Calculated properties

orthorhombic PtSi (No. 62) by r2SCAN meta-GGA (remark: has imaginary modes) => most negative phonon frequency -29 1/cm, upper limit of the phonon spectrum 420 1/cm
Zn₃Ta₂O₈ (No. 15), at 600 kelvin by r2SCAN meta-GGA => lattice thermal conductivity κ_L 2.9 W/(m·K), phonon thermal conductivity of the isotopically pure crystal 2.9 W/(m·K), lattice thermal conductivity at a grain size of 100 nm 2.1 W/(m·K), phonon thermal diffusivity D_ph 0.92 mm²/s, C_V/V 3.13 MJ/(m³ K), anharmonic phonon line width in % of frequency (heat-capacity-weighted average) 4.8
BaNb₂O₆ (No. 55), hole-type charge carriers by r2SCAN + spin-orbit coupling => Seebeck coefficient at 300 K and a carrier concentration of 1e+18 cm⁻³ 668 uV/K, Seebeck coefficient at 300 K and a carrier concentration of 1e+19 cm⁻³ 470 uV/K, Seebeck coefficient at 300 K and a carrier concentration of 1e+20 cm⁻³ 281 uV/K, Seebeck coefficient at 300 K and a carrier concentration of 1e+21 cm⁻³ 115 uV/K
Tb₂SnS₅ (No. 55) by r2SCAN meta-GGA => hole Fröhlich mass 0.91 m0, Frohlich mass (electron) 0.24 m0